compound  case  functional  result
gas-phase protolysis Cu(dmap)2 + H2O2 → Cu(dmap)(OOH) + Hdmap  Hdmap: 1-dimethylamino-2-propanol, dmap: 1-dimethylamino-2-propoxide  ωB97X-D3(BJ)  internuclear separation of the reacting Cu–O bond in the first reactant 1.88 Å; Mayer bond index for the Cu-O bond that reacts in the first reactant 1.17; first reactant's Hirshfeld charge on copper 0.57 e; length of the hydrogen–oxygen bond that reacts in the second reactant 0.97 Å; Mayer bond order of the reacting H-O bond in the second reactant 0.98
product complex of the gas-phase ligand exchange Cu(dmap)2 + Al(CH3)3 → Cu(dmap)(CH3) + Al(dmap)(CH3)2  doublet; dmap: 1-dimethylamino-2-propoxide  ωB97X-D3(BJ)  length of the Cu–O bond that is cleaved in the reaction 2.16 Å; MBO of the Cu–O bond that breaks in the reaction 0.46; length of the Al–C bond that is cleaved in the reaction 4.38 Å; MBO of the Al–C bond that breaks in the reaction 0.00; distance between the Cu and C atoms that become bonded in the reaction 1.96 Å; Mayer bond order for the copper–carbon bond established in the course of the reaction 1.03
an intermediate of the gas-phase ligand exchange Cu(dmap)2 + SiH2Cl2 → CuH(dmap) + SiHCl2OCH(CH2N(CH3)2)(CH3)  doublet, with both the old and the new bonds; dmap: 1-dimethylamino-2-propoxide  ωB97X-D3(BJ)  length of the Cu–O bond that is cleaved in the reaction 2.31 Å; MBO of the Cu–O bond that breaks in the reaction 0.10; length of the Si–H bond that is cleaved in the reaction 1.66 Å; MBO of the Si–H bond that breaks in the reaction 0.45; distance between the Cu and H atoms that become bonded in the reaction 1.64 Å; Mayer bond order for the copper–hydrogen bond established in the course of the reaction 0.47
gas-phase ligand-exchange reaction Cu(acac)2 + BCl$_3$ → Cu(acac)Cl + BCl$_2$OC(CH$_3$)(CHC(CH$_3$)(O))  acac: acetylacetonate  ωB97X-D3(BJ)  internuclear separation of the reacting Cu–O bond in the first reactant 1.92 Å; Mayer bond index for the Cu-O bond that reacts in the first reactant 1.16; first reactant's Hirshfeld charge on copper 0.65 e; length of the boron–chlorine bond that reacts in the second reactant 1.74 Å; Mayer bond order of the reacting B-Cl bond in the second reactant 1.33; B Hirshfeld charge (reactant 2) 0.16 e